| Crystal | System | Method | ⟨S²⟩ at 2 Å | ⟨S²⟩ at 2.2 Å | ⟨S²⟩ at 2.4 Å | ⟨S²⟩ at 2.6 Å | ⟨S²⟩ at 2.8 Å | ⟨S²⟩ at 3 Å |
|---|---|---|---|---|---|---|---|---|
| pair of neutral He and Ca atoms in vacuum | lowest-energy state found, separate α and β spatial orbitals | scalar-relativistic r2SCAN | 0.00 | 0.00 | 0.00 | 0.00 | 0.00 | 0.00 |